{"formula": "WVN2", "sg": "P3m1", "xc": "DFT (LDA)", "remark": "doubtful: it includes the strain energy of another functional's geometry", "energy of formation [eV/atom]": -1.09}
{"formula": "Ni4InBi", "sg": "P-6m2", "xc": "MACE-MPA-0 (machine-learned potential)", "energy of formation [eV/atom]": 0.10}
{"formula": "LiHg6Cd", "sg": "P4/mmm", "xc": "optB86b-vdW", "energy of formation [eV/atom]": -0.10}
{"formula": "In3Ga2AlSb6", "sg": "P3m1", "case": "P3m1 atomic arrangement with 12% mixed pairs", "xc": "DFT-r2SCAN", "remark": "doubtful: it includes the strain energy of another functional's geometry", "energy of formation [eV/atom]": -0.22}
{"formula": "Pb3Cd3STe5", "sg": "Pmmm", "xc": "WC", "remark": "doubtful: it includes the strain energy of another functional's geometry", "energy of formation [eV/atom]": -0.29}
{"formula": "InAlPAs", "sg": "Pmm2", "xc": "DFT (LDA)", "energy of formation [eV/atom]": -0.36}
{"formula": "FePtNi6", "sg": "P4/mmm", "xc": "DFT-PBEsol", "energy of formation [eV/atom]": -0.07}
{"formula": "TaWC2", "sg": "P3m1", "xc": "PET-MAD-S 1.6 (machine-learned potential)", "energy of formation [eV/atom]": 0.13}
{"formula": "Cu4SnSiO8", "sg": "C2/m", "xc": "SevenNet-0 (machine-learned potential)", "energy of formation [eV/atom]": -1.16}
{"formula": "Ge2VAsS5", "sg": "P3m1", "xc": "DFT (LDA)", "remark": "doubtful: it includes the strain energy of another functional's geometry", "energy of formation [eV/atom]": -0.39}
{"formula": "Li7NbAs4", "sg": "C2/c", "xc": "DFT-r2SCAN", "energy of formation [eV/atom]": -0.85}
{"formula": "Tl2Te5", "sg": "I4/m", "xc": "DFT-r2SCAN", "energy of formation [eV/atom]": -0.09}